{"compound": "VSe2I2", "space_group": "C2/m", "method": "r2SCAN+rVV10", "interlayer sliding barrier [meV/Å²]": 0.91}
{"compound": "Y2Cu2Ag", "space_group": "P4/mbm", "system": "(110) surface", "method": "r2SCAN+rVV10", "specific surface energy [J/m2]": 1.41}
{"compound": "CdAl4Sb4S", "space_group": "R3m", "method": "r2SCAN+rVV10", "formation energy [eV/atom]": -0.36}
{"compound": "SrCu", "space_group": "Pm-3m", "system": "(211) surface", "method": "r2SCAN+rVV10", "specific surface energy [J/m2]": 0.62}
{"compound": "YCo3B2", "space_group": "P6/mmm", "system": "(11-22) surface, no spin", "method": "RPBE", "specific surface energy [J/m2]": 2.08}
{"compound": "Pb16Zn4Ti3GeNb8O48 (021)", "space_group": "Cm", "method": "r²SCAN", "remark": "perhaps lowered by a distortion", "specific surface energy [J/m2]": 0.83}
{"compound": "PdCrTe4", "space_group": "P2/m", "system": "orbitals: Cr Pd Te", "method": "r2SCAN+rVV10", "Cr-s character of the states at the Fermi energy in an isolated layer [%]": 0.00, "proportion of chromium d states in the Fermi-level density of states of the isolated monolayer [%]": 10, "Pd-s character of the states at the Fermi energy in an isolated layer [%]": 0.00, "proportion of palladium d states in the Fermi-level density of states of the isolated monolayer [%]": 6, "Te-s character of the states at the Fermi energy in an isolated layer [%]": 2, "proportion of tellurium p states in the Fermi-level density of states of the isolated monolayer [%]": 78}
{"compound": "Pt8Ge", "space_group": "I4/mmm", "method": "r²SCAN", "formation energy [eV/atom]": -0.09}